compound, case, functional, remark, result
aminated m-HfO₂(001) with 3.8 bridging NH₂/nm² and 3.8 bridging OH/nm², "F atom (bonded to 2 Hf of the surface) of reacted hexafluorobutadiene (split into C4F5 (on O) and F (on Hf)), coverage 0.95 × 10¹⁴ cm⁻²", PBEsol ΔSCF on r²SCAN+rVV10 geometries, "not checked against measurements; the surface is metastable, as it has a lower form; other products may be lower", F 1s chemical shift referenced to F bonded to C in gas-phase C₄F₆ (F–C 1.35 Å) -4.30 eV
"AlN(0001), with three F for every four top Al atoms", "F atom (bonded to W; F-W 1.80 Å; one of 3 alike) of intact adsorbed WF6, coverage 1.00 per nm²", PBEsol ΔSCF on r²SCAN+rVV10 geometries, "not checked against measurements; the slab has an unscreened polarization field; a bond of the surface opens; less sure, as electrons probably drifted into a level that the hole pulls down", ΔBE(F 1s) vs. F bonded to W in WF₆(g) -0.13 eV
GaN, "nearest-neighbor In_Ga–F_N pair, charge +2, atom: F with 3 Ga at 2.17 to 2.26 Å and 1 In at 2.27 Å, part of the defect", HSE06 ΔSCF on r²SCAN geometries, "such values missed their lab check, which had only other elements", F 1s core-level binding energy shift relative to substitutional F on the N site in charge state +2 0.15 eV